When interstitial Cr inside the layer in free-standing monolayer 2H-WS2 is calculated with rev-vdW-DF2 (remark: the same atoms are lower as another defect; its spin or shape changed in this method; such values missed their lab check), the transition level above valence band (+1/0) is 0.05 eV, the transition level below conduction band (+1/0) is 1.82 eV, the transition level relative to the vacuum level (+1/0) is -5.88 eV, the transition level above valence band (0/-1) is 1.78 eV, the transition level below conduction band (0/-1) is 0.08 eV and the transition level relative to the vacuum level (0/-1) is -4.15 eV.